First-principles data

Calculations on the isolated neutral K–Zn diatomic system (lowest state found, E(AB) − E(A) − E(B)) with scalar-relativistic LDA (remark: not checked against measurements) yield an interaction energy (3 Å apart) of -0.100 eV and an interaction energy (3.25 Å apart) of -0.188 eV.

With HSE06 ΔSCF, we obtain for a Ga atom (bonded to 4 N at 1.89 to 2.34 Å and 1 H at 1.94 Å; bonded to the added H; 3.4 Å into the Al0.25Ga0.75N from the interface at the Ga face (0001) of GaN) at interstitial H (charge +1; 5.4 Å into the Al0.25Ga0.75N from the interface at the Ga face (0001) of GaN) in a stack of pseudomorphic Al0.25Ga0.75N on GaN(0001) (remark: atoms' shifts narrowly missed their lab check; one small model of the interface; the alloy is an ordered stand-in) a core-level Ga 2p binding-energy shift (relative to the same atom without the defect) of 1.13 eV.

Calculations on low-density a-InGaZnO<sub>4</sub> (ρ = 5.24 g/cm³) (free of defects) with LAK ΔSCF on r²SCAN geometries (remark: such values missed their lab check; a learned potential made the glass) yield a change in the mean binding-energy difference O 1s less In 3d (relative to crystalline In2O3, highest of 8 quenched samples) of 0.32 eV, a scatter (1σ) of the change in the mean binding-energy difference O 1s less In 3d (over 8 quenched samples) of 0.11 eV, a change in the mean binding-energy difference O 1s less Zn 2p (relative to crystalline ZnO, mean over 8 quenched samples) of -0.28 eV, a change in the mean binding-energy difference O 1s less Zn 2p (relative to crystalline ZnO, lowest of 8 quenched samples) of -0.39 eV, a change in the mean binding-energy difference O 1s less Zn 2p (relative to crystalline ZnO, highest of 8 quenched samples) of -0.07 eV and a scatter (1σ) of the change in the mean binding-energy difference O 1s less Zn 2p (over 8 quenched samples) of 0.11 eV.

With r²SCAN, we obtain for Ti<sub>2</sub>Cd [I4/mmm, tetragonal] (geometry optimized at the r²SCAN level) a mean Fermi velocity of 4.26 ×10⁵ m/s.